crystal, space group, theory, result
NbV3Ni2, "Fmm2, no. 42", r2SCAN, mean atomic volume 13 Å³ per atom
Rb3ICl2F6, "C2/m, no. 12", HSE06, calculated VBM–CBM gap 4.3 eV